Simulation summary

Q: What does ωB97X-D3(BJ) give for the gas-phase oxidative addition Ru(dmbd)(CO)2 + HCl → RuH(dmbd)Cl(CO)2 (dmbd: 2,3-dimethylbutadiene) (remark: a species has a lower, rearranged form; the path may end in a higher isomer of the product)?
A: The r_Cl–H (broken bond, product geometry) is 3.99 angstrom, the Cl–H Mayer bond order in the product (broken bond) is 0.03, the d(Ru–Cl) of the new bond in the product is 2.46 angstrom, the MBO(Ru–Cl) for the new bond in the product is 0.82, the d(Ru–H) of the new bond in the product is 1.59 angstrom and the MBO(Ru–H) for the new bond in the product is 0.79.

Task: estimate the ωB97X-D3(BJ) result for the activated complex through which HCl oxidatively adds to Ir(CH<sub>2</sub>CHCH<sub>2</sub>)(CO)<sub>2</sub> in the gas phase to yield IrH(CH<sub>2</sub>CHCH<sub>2</sub>)Cl(CO)<sub>2</sub> (on the singlet surface).
Answer: length of the Cl-H bond being cleaved 1.61 angstrom, MBO(Cl–H) for the breaking bond 0.44, Ir···Cl separation in the nascent bond 2.62 angstrom, Mayer's bond order for the nascent iridium-chlorine bond 0.41, Ir···H separation in the nascent bond 1.67 angstrom and Mayer's bond order for the nascent iridium-hydrogen bond 0.50

Task: estimate the ωB97X-D3(BJ) result for the vapor-phase conversion of Pt(CH<sub>3</sub>)<sub>2</sub>(CO)<sub>2</sub> into PtH(CH<sub>3</sub>)<sub>2</sub>Cl(CO)<sub>2</sub> via HCl oxidative addition (remark: the path may end in a higher isomer of the product).
Answer: r_Cl–H (broken bond, product geometry) 3.98 angstrom, Cl–H Mayer bond order in the product (broken bond) 0.13, d(Pt–Cl) of the new bond in the product 2.43 angstrom, MBO(Pt–Cl) for the new bond in the product 0.64, d(Pt–H) of the new bond in the product 1.56 angstrom and MBO(Pt–H) for the new bond in the product 0.81

Q: What does ωB97X-D3(BJ) give for the gas-phase oxidative addition Ir(C2H4)Cp + HCl → IrH(C2H4)CpCl?
A: The r_Cl–H (broken bond, product geometry) is 2.60 angstrom, the Cl–H Mayer bond order in the product (broken bond) is 0.00, the d(Ir–Cl) of the new bond in the product is 2.35 angstrom, the MBO(Ir–Cl) for the new bond in the product is 0.80, the d(Ir–H) of the new bond in the product is 1.57 angstrom and the MBO(Ir–H) for the new bond in the product is 0.84.